DFT results

crystal, case, functional, remark, result
"amorphous MoO3 with 4.1 OH per nm² (a model of molybdenum's native oxide), carrying the product of Ru(PhEt)(Et-chd) → Ru(PhEt)* + Et-chd", "reaction Ru(PhEt)* + H2 → RuH(PhEt)* + H* (with that H on an atom that held the fragment), 1.46 nm² cell", r2SCAN+rVV10, "not checked against measurements; a lower path may exist; a structure isn't fully relaxed; from a constrained structure, not a true saddle; includes a rearrangement of the surface; its electronic state is in doubt; one patch of a glass that a learned potential made; the precursor's own reaction is doubtful", activation barrier from the adsorbed state 1.05 eV
"amorphous HfO2 with 6.7 OH per nm², carrying the product of Ru(dmbd)(CO)3 → Ru(dmbd)(CO)2* + CO", "reaction Ru(dmbd)(CO)2* + H2 → RuH(CO)2(dmbd·H)*, 1.19 nm² cell", ωB97M-V//r2SCAN+rVV10, not checked against measurements; one patch of a glass that a learned potential made; the precursor's own reaction is doubtful, "activation barrier from the adsorbed state 1.92 eV; TS energy relative to separated reactants 1.79 eV; ΔE, separated reactants → adsorbed products -0.62 eV"
a-InGaZnO4 slab with 6.9 surface OH per nm², "reaction O-H* + Hf(NEtMe)4 → O-Hf(NEtMe)3* + HNEtMe (Hf(NEtMe)4 = tetrakis(ethylmethylamido)hafnium), 2.33 nm² cell", rev-vdW-DF2//r2SCAN+rVV10, r2SCAN+rVV10 missed its lab check on barriers; includes a rearrangement of the surface; one patch of a glass that a learned potential made; other bonds change too; the adsorbed molecule has a nearly broken bond; the slab has a lower form, activation barrier from the adsorbed state 0.07 eV
bare TiN(100) slab, "reaction C6H5S* + H2 → PhSH + H* at a full inhibitor layer of benzenethiol (bound by PhSH → C6H5S* + ½ H2; 2.8 per nm²), 1.78 nm² cell", rev-vdW-DF2//r2SCAN+rVV10, r2SCAN+rVV10 missed its lab check on layers' densities and losses, "activation barrier from the adsorbed state 0.93 eV; TS energy relative to separated reactants 0.79 eV; ΔE, separated reactants → adsorbed products 0.70 eV"
Ru(0001) surface covered by disordered RuO2 with 3.8 OH/nm² (Ru native-oxide model), "reaction C6H6N* + H2O → aniline + OH* at a full inhibitor layer of aniline (bound by aniline + OH* → C6H6N* + H2O; 3.8 per nm²), 1.57 nm² cell", rev-vdW-DF2//r2SCAN+rVV10, r2SCAN+rVV10 missed its lab check on layers' densities and losses; a higher saddle may lie on the way; its electronic state is in doubt; one patch of a glass that a learned potential made, activation barrier from the adsorbed state 1.20 eV; TS energy relative to separated reactants 0.20 eV
"hydroxylated monoclinic ZrO2(-111), with 4.5 bridging OH per nm², carrying the product of O-H* + Mo(NtBu)2(NMe2)2 → O-Mo(NtBu)2(NMe2)* + HNMe2", "reaction Mo(NtBu)2(NMe2)* + H2 → MoH(NtBu)(NHtBu)(NMe2)*, 1.33 nm² cell", r2SCAN+rVV10, not checked against measurements, "activation barrier from the adsorbed state 1.70 eV; TS energy relative to separated reactants 1.61 eV; ΔE, separated reactants → adsorbed products 0.17 eV"
amorphous WO3 with 4.1 OH per nm² (a model of tungsten's native oxide), "reaction Mo(cht)(CO)3 → Mo(cht)(CO)2* + CO (Mo(cht)(CO)3 = tricarbonyl(cycloheptatriene)molybdenum), 1.46 nm² cell", rev-vdW-DF2//r2SCAN+rVV10, r2SCAN+rVV10 missed its lab check on barriers; a structure isn't fully relaxed; one patch of a glass that a learned potential made; the path was followed in a higher electronic state, activation barrier from the adsorbed state 1.75 eV; TS energy relative to separated reactants 0.95 eV
α-cristobalite SiO2(101) with 4.9 Si-H per nm², "reaction Ru(PhEt)(Et-chd) → RuC16H22(H)* (in which its Ru-C bond parts, with what it took from the surface in brackets; Ru(PhEt)(Et-chd) = (1-ethyl-1,4-cyclohexadiene)(ethylbenzene)ruthenium), 1.63 nm² cell", optB88-vdW//r2SCAN+rVV10, r2SCAN+rVV10 missed its lab check on barriers; a lower path may exist, activation barrier from the adsorbed state 1.55 eV; TS energy relative to separated reactants 0.64 eV
"AlN(0001), with NH2 on three in four of the top Al atoms and NH3 on the rest, carrying the product of Mo(cht)(CO)3 → Mo(cht)(CO)2* + CO", "reaction Mo(cht)(CO)2* + H2 → MoH(CO)2(cht·H)* (and then MoC9H10O2 leaves to the gas), 1.00 nm² cell", r2SCAN+rVV10, not checked against measurements; the polar slab has an unscreened field, "activation barrier from the adsorbed state 1.52 eV; TS energy relative to separated reactants 1.43 eV; ΔE, separated reactants → adsorbed products 0.15 eV; reaction energy between isolated reactants and isolated products 0.83 eV; by-product desorption energy 0.68 eV"
pristine W(110), "reaction C4H4N* + H2O → pyrrole + OH* at a full inhibitor layer of pyrrole (bound by pyrrole → C4H4N* + ½ H2; 4.7 per nm²), 1.48 nm² cell", r2SCAN+rVV10, this method missed its lab check on layers' densities and losses, "activation barrier from the adsorbed state 0.70 eV; TS energy relative to separated reactants 0.21 eV; ΔE, separated reactants → adsorbed products -1.21 eV; reaction energy between isolated reactants and isolated products 0.47 eV; by-product desorption energy 1.67 eV"
a-TiO2 slab with 4.1 surface OH per nm², "reaction Ru(acac)2(CO)2 → Ru(acac)(CO)2* + acac* (Ru(acac)2(CO)2 = bis(acetylacetonato)dicarbonylruthenium), 1.46 nm² cell", rev-vdW-DF2//r2SCAN+rVV10, "r2SCAN+rVV10 missed its lab check on barriers; a lower, reacted state exists; one patch of a glass that a learned potential made; the saddle may be that of another motion", activation barrier from the adsorbed state 0.74 eV
"a-Si2N2O (NH2: 1.7 nm⁻², OH: 3.4 nm⁻², NH: 3.4 nm⁻²)", "reaction O-H* + Mo(PhEt)2 → O-Mo(PhEt)(PhEt·H)* (Mo(PhEt)2 = bis(ethylbenzene)molybdenum), 1.18 nm² cell", ωB97M-V//r2SCAN+rVV10, r2SCAN+rVV10 missed its lab check on barriers; a higher saddle may lie on the way; a lower path may exist; an unconfirmed saddle; its edge-sharing tetrahedra may be unusually reactive; one patch of a glass that a learned potential made; the slab has a lower form, activation barrier from the adsorbed state 1.78 eV; TS energy relative to separated reactants 0.68 eV
"a-Ta2O5 with 4.7 OH nm⁻², bearing O-Ru(C5H5)* from O-H* + RuCp2 → O-Ru(C5H5)* + CpH", "reaction Ru(C5H5)* + H2 → RuH(C5H5)* + H* (with that H on an atom that held the fragment), 1.27 nm² cell", r2SCAN+rVV10, not checked against measurements; a bond of the adsorbed molecule is much longer than in the gas; one patch of a glass that a learned potential made; the adsorbed and transition states count from slightly different forms of the surface; the slab has a lower form, activation barrier from the adsorbed state 1.23 eV
bare Mo(110), "reaction C3H10NSi* → CH3* + C2H7NSi* at a full inhibitor layer of hexamethyldisilazane (bound by SiMe3(NHSiMe3) → SiC3H10N* + SiC3H9*; 1.3 per nm²), 1.54 nm² cell", rev-vdW-DF2//r2SCAN+rVV10, r2SCAN+rVV10 missed its lab check on layers' densities and losses, activation energy E_a 0.86 eV
bare β-Mo2N(001), "reaction Hf(NMe2)4 → Hf(NMe2)3* + NMe2* (Hf(NMe2)4 = tetrakis(dimethylamido)hafnium), 1.44 nm² cell", optB88-vdW//r2SCAN+rVV10, r2SCAN+rVV10 missed its lab check on barriers; its electronic state is in doubt; r2SCAN+rVV10's magnetism here may be an artefact; the saddle may be that of another motion; the slab has a lower form, activation barrier from the adsorbed state 0.73 eV; TS energy relative to separated reactants -2.89 eV
bare W-terminated WC(0001), "reaction HfCp(NMe2)3 → Hf(NMe2)3* + C5H5* (HfCp(NMe2)3 = (cyclopentadienyl)tris(dimethylamido)hafnium), 0.88 nm² cell", optB88-vdW//r2SCAN+rVV10, r2SCAN+rVV10 missed its lab check on barriers; a higher saddle may lie on the way; crowded by its periodic images, activation barrier from the adsorbed state 1.63 eV; TS energy relative to separated reactants -1.50 eV